With PBE0-D3(BJ)//ωB97X-D3(BJ), we obtain for the gas-phase dissociative electron attachment e⁻ + Co(MeCp)(C4H6) → Co(C4H6)⁻ + MeCp (ligand: butadiene) (remark: not checked against measurements; the double hybrid and the other functionals disagree; a ground state's spin is unsure) a thermochemical threshold energy at 0 K of 3.17 eV.
With PBEsol on HSE06 geometries, we obtain for La replacing Zr adjacent to Hf replacing Zr in monoclinic zirconium oxide (charge 0, spin 1/2, about C1 symmetry, nucleus: O with 1 O at 2.11 Å, 3 Zr at 2.21 to 2.25 Å and 1 Hf at 2.50 Å, 2.11 Å from the atom with the most spin) (remark: a lower, rearranged state exists) an isotropic ¹⁷O hyperfine coupling a of -52.4 MHz, an axial ¹⁷O hyperfine coupling b (A∥ = a + 2b) of -63.9 MHz, a quadrupole coupling eQVzz/h of ¹⁷O of -5.99 MHz and a net spin on the atom (in its Voronoi cell) of 0.410 electrons.
With rev-vdW-DF2, we obtain for Zr in place of one Rh atom 2.2 Å below the stepped Rh(211) surface a height of Zr above the clean surface's top atoms of -2.13 Å, a displacement of Zr from the lattice site of 0.11 Å, a distance from Zr to the nearest Rh of 2.62 Å, a Bader charge of Zr of 1.59 e and a largest displacement of a host atom of 0.11 Å.
With PBEsol on HSE06 geometries, we obtain for Zr replacing Al adjacent to Zn replacing Al in wurtzite aluminum nitride (P6$_{3}$mc) (charge +1, spin 1/2, about Cs symmetry, nucleus: Al with 4 N at 1.87 to 1.90 Å, 1.9 Å from the atom with the most spin) (remark: the isotropic part lacks core polarization) an isotropic ²⁷Al hyperfine coupling a of -15.6 MHz and an axial ²⁷Al hyperfine coupling b (A∥ = a + 2b) of 0.69 MHz.
With r2SCAN+rVV10, we obtain for a W atom (in C5O5W; bonded to 5 C, and to O of the surface) of the adsorbed product of the step W(CO)6 → W(CO)5* + CO on hydroxylated α-Al2O3(0001), with 15.3 bridging OH per nm² (coverage 0.73 per nm²) (remark: the product may have lower forms) a shortest bond length W-C of 1.96 Å, a longest bond length W-C of 2.04 Å, a bond length W-O (to the surface) of 2.36 Å and a height above the adsorbate-free surface's top heavy atom of 2.5 Å.
With harmonic transition-state theory on r2SCAN+rVV10//rev-vdW-DF2, we obtain for the reaction Ru(EtCp)2* → Ru(EtCp)* + (EtCp)* on Al-terminated RuAl(100) precovered with 1.2 (EtCp) per nm² (1.61 nm² cell) (remark: the same calculation in rev-vdW-DF2 missed its lab check on clean surfaces' barriers; the barrier may be too high, as the path starts above the reactants' lowest state; the layer rearranges into a higher form than its reference, and a lower one may exist; the search may have missed a lower arrangement of the layer; the saddle is mainly another motion than the bond's breaking; may be too fast, as any rise to the separated fragments isn't counted) a log10 of the forward rate constant in s⁻¹ (200 °C) of -18.9, a log10 of the forward rate constant in s⁻¹ (300 °C) of -13.4, a log10 of the forward rate constant in s⁻¹ (400 °C) of -9.5 and a log10 of the reaction probability per collision from the gas (300 °C, if the layer doesn't block it) of -25.3.
With ωB97X-D3(BJ), we obtain for the transition state of the gas-phase abstraction Si(CH3)3(N(CH3)2) + O → Si(CH3)3(N(CH2)(CH3)) + OH (triplet path) a C-H distance (breaking bond) of 1.13 Å, a C-H Mayer bond order (breaking bond) of 0.89, a O-H distance (forming bond) of 1.81 Å and a O-H Mayer bond order (forming bond) of 0.09.
Calculations on Be replacing Ga adjacent to Al replacing Ga in hexagonal gallium(III) nitride (charge 0, spin 1/2, about Cs symmetry, nucleus: Ga with 4 N at 1.94 to 1.95 Å, 4.36 Å from the atom with the most spin, mean of 2 alike) with PBEsol on HSE06 geometries yield a quadrupole coupling eQVzz/h of ⁶⁹Ga of 2.24 MHz and a net spin on the atom (in its Voronoi cell) of 0.001 electrons.